First-principles data

B3LYP-D4/C-PCM with 12 explicit outer waters gives the monoanion [NbOCl(OH)3(H2O)]⁻ in water solution (singlet state, octahedral geometry) a mean length of the Nb–Cl bonds of 2.982 Å, an average Nb=O bond length of 1.756 Å, a mean Nb–O(hydroxo) distance of 1.961 Å, a mean bond length ⟨Nb–O_w⟩ of 2.217 Å, a number of hydrogen bonds donated to outer-sphere water molecules of 5 and a number of hydrogen bonds accepted from outer-sphere water molecules of 7.